DFT results

HgMo3Te2Se4 (P-6m2) by r2SCAN => electronic permittivity 12.70
AgTiO(AsO4) (Pna2_1, No. 33) by r2SCAN => computed Kane energy of the transition across the least direct gap 0.02 eV